Simulation summary

1. trigonal AgInPCl (P3m1), +4.5% (10-10) biaxial strain, out-of-plane dimension fixed: PBE average nearest-neighbor distance ⟨dNN⟩ 2.481 Å, minimum first-shell coordination distance d_min of Cl 2.545 Å, maximum first-shell Cl–neighbour separation r_max 3.271 Å